amorphous phase of In-Ga-Zn-O with 5:1:6 cation stoichiometry, O atom (bonded to 3 In and 1 Zn at 2.03 to 2.35 Å), undefected host, quenched structure no. 7 / r²SCAN with semicore states (remark: such values missed their lab check; a learned potential made the glass) / quadrupole coupling C_Q of ¹⁷O -3.28 MHz
amorphous gallium zinc oxide with an atomic Ga:Zn ratio of 1:5, O atom (bonded to 1 Ga and 3 Zn; 3.10 Å from the defect) at an O vacancy (charge 0; the missing O was bonded to 4 Zn; nearest metals Zn at 1.5 Å, Zn at 1.8 Å, Zn at 1.9 Å, Zn at 2.5 Å and Zn at 3.3 Å) / r²SCAN (remark: such values missed their lab check; a learned potential made the glass) / quadrupole coupling C_Q of ¹⁷O 3.75 MHz / field-gradient asymmetry η 0.84
amorphous phase of In-Ga-Zn-O with 1:3:6 cation stoichiometry, O atom (bonded to 4 Zn; 3.40 Å from the defect) at interstitial H (charge -1; as H on metal; nearest metals Zn at 1.6 Å, Zn at 1.7 Å, Zn at 2.9 Å, Zn at 3.1 Å and Zn at 3.2 Å) / HSE06 on r²SCAN geometries (remark: such values missed their lab check; a learned potential made the glass; usually not the lowest form at this charge; includes a lasting rearrangement of the glass) / quadrupole coupling C_Q of ¹⁷O -2.48 MHz
amorphous gallium zinc oxide with an atomic Ga:Zn ratio of 5:1, O atom (bonded to 3 Ga; 2.80 Å from the defect) at an O vacancy with one H 2.9 Å away (charge -1; as H on metal; the missing O was bonded to 3 Ga; the metals nearest to the vacant site are Ga at 1.5 Å, Ga at 1.6 Å, Ga at 2.1 Å, Ga at 3.1 Å and Ga at 3.5 Å) / r²SCAN (remark: such values missed their lab check; a learned potential made the glass; metals trap two of the electrons) / quadrupole coupling C_Q of ¹⁷O 6.04 MHz / field-gradient asymmetry η 0.10
amorphous phase of In-Ga-Zn-O with 5:1:3 cation stoichiometry, O atom (bonded to 4 In; 2.78 Å from the defect) (the lower in coupling of 2 such) at an O vacancy (charge 0; the missing O was bonded to 4 In; nearest metals In at 1.8 Å, In at 1.9 Å, In at 1.9 Å, In at 3.6 Å and In at 3.7 Å) / HSE06 on r²SCAN geometries (remark: such values missed their lab check; a learned potential made the glass) / quadrupole coupling C_Q of ¹⁷O -2.78 MHz
amorphous indium zinc oxide with an atomic In:Zn ratio of 5:1, O atom (bonded to 3 In; 3.70 Å from the defect) at interstitial H (charge +1; as a hydroxyl; nearest metals Zn at 2.4 Å, In at 2.7 Å, In at 2.8 Å, In at 3.0 Å and In at 3.5 Å) / HSE06 on r²SCAN geometries (remark: such values missed their lab check; a learned potential made the glass) / quadrupole coupling C_Q of ¹⁷O 4.80 MHz
amorphous indium gallium oxide with an atomic In:Ga ratio of 2:1, O atom (bonded to 2 In and 1 Ga; 2.88 Å from the defect) at interstitial H (charge -1; as H on metal; nearest metals In at 1.9 Å, In at 2.0 Å, In at 2.3 Å, Ga at 3.2 Å and In at 3.3 Å) / HSE06 on r²SCAN geometries (remark: such values missed their lab check; a learned potential made the glass; usually not the lowest form at this charge) / quadrupole coupling C_Q of ¹⁷O 6.49 MHz
amorphous phase of In-Ga-Zn-O with 10:1:1 cation stoichiometry, O atom (neighbours Ga at 1.85 Å (which has 4 O), Zn at 1.99 Å (4 O), In at 2.17 Å (6 O), In at 2.43 Å (4 O); 3.06 Å from the defect) at an O vacancy holding two H (charge 0; as two H on metals; the missing O was bonded to 3 In and 1 Ga; nearest metals Ga at 1.8 Å, In at 2.3 Å, In at 2.4 Å, In at 2.5 Å and In at 3.6 Å) / HSE06 on r²SCAN geometries (remark: such values missed their lab check; a learned potential made the glass; includes a lasting rearrangement of the glass; the sign means little, as η is near 1) / quadrupole coupling C_Q of ¹⁷O 1.90 MHz / field-gradient asymmetry η 0.97
amorphous indium gallium oxide with an atomic In:Ga ratio of 1:5, O atom (bonded to 1 In and 2 Ga; 3.13 Å from the defect) at an O vacancy holding two H (charge 0; as two H on metals; the missing O was bonded to 1 In and 2 Ga; nearest metals Ga at 1.6 Å, Ga at 2.1 Å, In at 2.4 Å, Ga at 3.2 Å and Ga at 3.6 Å) / HSE06 on r²SCAN geometries (remark: such values missed their lab check; a learned potential made the glass) / quadrupole coupling C_Q of ¹⁷O 4.51 MHz
amorphous indium zinc oxide with an atomic In:Zn ratio of 2:1, O atom (bonded to 3 In; 2.89 Å from the defect) at an O vacancy (charge 0; the missing O was bonded to 3 In; nearest metals In at 1.3 Å, In at 1.7 Å, In at 3.4 Å, Zn at 3.5 Å and In at 3.5 Å) / LAK on r²SCAN geometries (remark: such values missed their lab check; a learned potential made the glass; the structure isn't a minimum in HSE06; it may ionize in a larger cell; includes a lasting rearrangement of the glass) / quadrupole coupling C_Q of ¹⁷O 3.53 MHz
amorphous gallium zinc oxide with an atomic Ga:Zn ratio of 2:1, O atom (of a hydroxyl; neighbours Ga at 1.92 Å (which has 4 O), Zn at 2.05 Å (3 O), Zn at 2.28 Å (5 O); H at 1.008 Å; 1.01 Å from the defect) at interstitial H (charge -1; as a hydroxyl; nearest metals Ga at 2.3 Å, Zn at 2.4 Å, Ga at 2.5 Å, Ga at 2.5 Å and Zn at 2.7 Å) / r²SCAN (remark: such values missed their lab check; a learned potential made the glass; metals trap two of the electrons; includes a lasting rearrangement of the glass; the sign means little, as η is near 1) / quadrupole coupling C_Q of ¹⁷O 3.61 MHz / field-gradient asymmetry η 0.96
amorphous phase of In-Ga-Zn-O with 2:1:3 cation stoichiometry, O atom (bonded to 3 In and 1 Zn; 2.74 Å from the defect) at an O vacancy holding one H (charge +1; as H on metal; the missing O was bonded to 2 In and 2 Zn; nearest metals Zn at 1.8 Å, In at 2.0 Å, In at 2.5 Å, Zn at 2.7 Å and In at 3.5 Å) / LAK on r²SCAN geometries (remark: such values missed their lab check; a learned potential made the glass; the sign means little, as η is near 1) / quadrupole coupling C_Q of ¹⁷O -0.95 MHz